DFT results

Formula	Symmetry	System	Functional	Remark	Result
Ni2GaSb	Pmn2_1	(001) biaxial strain, ε = +2.4%	DFT (PBEsol)	-	near-Fermi-level density of states (DOS, window half-width ≈ 0.2 eV) 0.324 states/eV per atom; strain energy 6.774 meV/atom; average in-plane normal stress (+ tensile, − compressive) 2.727 GPa
ZrMoN2	R-3m	lattice parameters set to TiMoN2 values	DFT (PBEsol)	-	near-Fermi-level density of states (DOS, window half-width ≈ 0.2 eV) 0.409 states/eV per atom; Fermi velocity averaged over the Fermi surface 6.444 10⁵ m/s
B2NSb	Cmm2	-	DFT (r2SCAN)	-	near-Fermi-level density of states (DOS, window half-width ≈ 0.2 eV) 0.226 states/eV per atom; Fermi velocity averaged over the Fermi surface 6.229 10⁵ m/s
MoNi	P4/mmm	-	DFT (LDA)	-	near-Fermi-level density of states (DOS, window half-width ≈ 0.2 eV) 1.107 states/eV per atom; Fermi velocity averaged over the Fermi surface 3.928 10⁵ m/s; directionally averaged bare plasma frequency 7.171 eV; ab-plane unscreened plasma frequency 7.677 eV; ħω_p,c 6.032 eV; direction-averaged ρλ 5.266 10⁻¹⁶ Ω m²
TiCuAl2	Imm2	[010] axis strained uniaxially by +1.5%	DFT (PBEsol)	-	near-Fermi-level density of states (DOS, window half-width ≈ 0.2 eV) 0.845 states/eV per atom; Fermi velocity averaged over the Fermi surface 3.451 10⁵ m/s; strain energy 2.019 meV/atom; σ_uniaxial (tensile > 0) 2.921 GPa
LiAgSnSb2	P-4m2	-	SCAN	-	near-Fermi-level density of states (DOS, window half-width ≈ 0.2 eV) 0.172 states/eV per atom
Cu2PbSnTe4	I-4	+2.4% biaxial strain in the (100) plane	DFT (PBE)	-	near-Fermi-level density of states (DOS, window half-width ≈ 0.2 eV) 0.464 states/eV per atom
NbTi3Si4	Pmmm	(001) biaxial strain, ε = +1.2%	DFT (PBEsol)	-	near-Fermi-level density of states (DOS, window half-width ≈ 0.2 eV) 0.613 states/eV per atom; strain energy 1.998 meV/atom; average in-plane normal stress (+ tensile, − compressive) 1.885 GPa
ScCu2PS2	I4/mmm	-3% uniaxial strain along [100], other dimensions held	DFT (PBEsol)	-	near-Fermi-level density of states (DOS, window half-width ≈ 0.2 eV) 0.692 states/eV per atom; strain energy 8.148 meV/atom
B2 CuZr	-	(111) biaxial strain, ε = -3%	LDA (VWN)	-	near-Fermi-level density of states (DOS, window half-width ≈ 0.2 eV) 1.367 states/eV per atom; Fermi velocity averaged over the Fermi surface 3.001 10⁵ m/s; maximum local spin moment 0.000 Bohr magnetons
monoclinic BaBiO3	C2/m	-	DFT (LDA)	doubtful	near-Fermi-level density of states (DOS, window half-width ≈ 0.2 eV) 0.046 states/eV per atom
CoAuSn8	C222	-	DFT (r2SCAN)	-	near-Fermi-level density of states (DOS, window half-width ≈ 0.2 eV) 0.340 states/eV per atom
iridium monosilicide	Pm-3m	-	DFT (r2SCAN)	-	near-Fermi-level density of states (DOS, window half-width ≈ 0.2 eV) 1.096 states/eV per atom; Fermi velocity averaged over the Fermi surface 3.574 10⁵ m/s
Zr2NbHfSi4	Pm	-	DFT (PBE)	-	near-Fermi-level density of states (DOS, window half-width ≈ 0.2 eV) 0.401 states/eV per atom
IrGe	Pnma	-	WC	-	near-Fermi-level density of states (DOS, window half-width ≈ 0.2 eV) 0.542 states/eV per atom
InB3N3Sb	Pmm2	at 4 GPa	PBE+D3(BJ)	doubtful	near-Fermi-level density of states (DOS, window half-width ≈ 0.2 eV) 0.246 states/eV per atom
zinc germanium nitride	P-6m2	-	r²SCAN+rVV10	-	near-Fermi-level density of states (DOS, window half-width ≈ 0.2 eV) 0.335 states/eV per atom; Fermi velocity averaged over the Fermi surface 3.369 10⁵ m/s
TaRhCo2	P4/mmm	-	DFT (PBEsol)	-	near-Fermi-level density of states (DOS, window half-width ≈ 0.2 eV) 0.842 states/eV per atom; Fermi velocity averaged over the Fermi surface 3.099 10⁵ m/s
WC-type NbN	P-6m2	-	rev-vdW-DF2	-	near-Fermi-level density of states (DOS, window half-width ≈ 0.2 eV) 0.119 states/eV per atom
ZrSnSe3Te	-	two-dimensional crystal	DFT (PBE)	-	near-Fermi-level density of states (DOS, window half-width ≈ 0.2 eV) 0.171 states/eV per atom
Au2PbSnTe4	I-4	-	MS2	doubtful	near-Fermi-level density of states (DOS, window half-width ≈ 0.2 eV) 0.212 states/eV per atom
AlCu	Pmmn	+3.6% biaxial strain in the (010) plane, other dimensions held	DFT (PBEsol)	-	near-Fermi-level density of states (DOS, window half-width ≈ 0.2 eV) 0.295 states/eV per atom; Fermi velocity averaged over the Fermi surface 8.258 10⁵ m/s
TaVH	Cm	-2% biaxial strain in the (001) plane	DFT (PBEsol)	-	near-Fermi-level density of states (DOS, window half-width ≈ 0.2 eV) 0.603 states/eV per atom; Fermi velocity averaged over the Fermi surface 4.472 10⁵ m/s; strain energy 6.981 meV/atom; average in-plane normal stress (+ tensile, − compressive) -5.439 GPa
RuAl	P213	on the lattice of RuSi	DFT (PBE)	-	near-Fermi-level density of states (DOS, window half-width ≈ 0.2 eV) 0.679 states/eV per atom